Q: What does r2SCAN-L give for Cd on the Sn site in SnIn₆ (R3̄) (1 out of 5)?
A: The density of states within about 0.4 eV of the Fermi level is 0.513 states/eV per atom.

Q: What does r2SCAN meta-GGA give for a (101̄1) thin film of AlP₃ (slab thickness of about 10 Å)?
A: The ionization energy is 4.73 eV.

Task: estimate the r2SCAN meta-GGA result for Ag₂Cs₃I (C2/c).
Answer: hole mass (harmonic mean over directions) 0.948 m_e

Task: estimate the SevenNet-l3i5 (machine-learned potential) result for the (001) surface of Pd3Ni2 (C2/c) (8.6 Å film).
Answer: surface energy 1.27 J/m²

Q: What does AM05 give for Mg3Pd5AuZn3 (Imm2)?
A: The density of states within about 0.4 eV of the Fermi level is 0.264 states/eV per atom.

Task: estimate the GGA-PBEsol result for Mo₃Nb₂Ta (P2/m).
Answer: density of states within about 0.4 eV of the Fermi level 0.703 states/eV per atom

Task: estimate the GGA-PBEsol result for Ni substituting for Si in Fe3Si (Fm-3m) (1 in 8).
Answer: substitution energy 2.07 eV

Q: What does HSE03 give for Sn₃Au₃Ca(110) surface (P2₁/m) (8.0 Å thick) (remark: doubtful: it includes the strain energy of another functional's geometry)?
A: The surface energy is 0.54 J/m².

Task: estimate the rVV10 result for Sn₃VSSe₇ (Pm).
Answer: magnetic moment 0.05 μB per atom

Task: estimate the DFT-LDA result for CoRaO₆At(112̄0) surface (P312) (10.4 Å thick).
Answer: ionization energy 5.37 eV

Q: What does MS0 give for Ga₅Rh₆Sc(010) surface (Cmmm) (12.8 Å thick)?
A: The density of states within about 0.2 eV of the Fermi level is 0.398 states/eV per atom.

Task: estimate the r2SCAN meta-GGA result for GaAg₆Au₅ (C2/m).
Answer: density of states within about 0.4 eV of the Fermi level 0.278 states/eV per atom

Task: estimate the TM result for Au on the Pt site (site 1 of 4) in SnZn₂Pt₉ (P4/mmm) (1 out of 18).
Answer: density of states within about 0.4 eV of the Fermi level 0.649 states/eV per atom

Q: What does r2SCAN meta-GGA give for a neutral vacancy on the Ti sublattice in PtTi₂ScN (I4/mcm) (30-site supercell)?
A: The largest shift of a host atom is 0.245 Å.

Task: estimate the r2SCAN+rVV10 result for K₂CsAt₃ (P3̄m1).
Answer: formation energy -1.71 eV per atom

Task: estimate the r2SCAN meta-GGA result for Co₂Fe₅Mn (Cmm2).
Answer: magnetic moment 2.61 μB per atom